formula; space group; functional; remark; energy of mixing from Zn2CdHgSe4 and Zn2CdHgTe4 in the I-42m structure [meV/atom]
HgCdZn2Te2Se2; C2, No. 5; Hartree-Fock; doubtful: it includes the strain energy of another functional's geometry; 13.89